Computed values

We ran TASK on C$_{6}$H$_{8}$N$_{10}$O$_{10}$ (P-1, No. 2) ((010) biaxial strain, ε$_{∥}$ = +1.6%, ε$_{⊥}$ = 0) and found that its theoretical smallest direct gap is 3.093 eV. We ran HSE06 on CsBe4As3 (P4/mmm) (+3% uniaxial strain along [001], other dimensions held) and found that its theoretical smallest direct gap is 1.400 eV, its hole mass (harmonic mean over directions) is 0.276 m_e, its energy relative to the unstrained cell is 3.831 meV/atom and its uniaxial stress, positive in tension is 2.157 GPa. When CBrN (P4/nmm, No. 129) (at p = 0.5 GPa) is calculated with DD-PBE0, the theoretical smallest direct gap is 8.762 eV. When C9H7As3 (P-1) is calculated with TM, the theoretical smallest direct gap is 0.923 eV.